| Formula | System | Method | Remark | ⁶⁷Zn C_Q [MHz] |
|---|---|---|---|---|
| amorphous In-Ga-Zn oxide (In:Ga:Zn = 2:1:2) | Zn atom (bonded to 4 O; 3.76 Å from the defect) at an O vacancy (charge +2; the missing O was bonded to 2 In and 1 Ga; nearest metals Ga at 2.0 Å, In at 2.4 Å, In at 2.4 Å, Zn at 3.1 Å and Ga at 3.3 Å) | LAK on r²SCAN geometries | such values missed their lab check; a learned potential made the glass | 26.0 |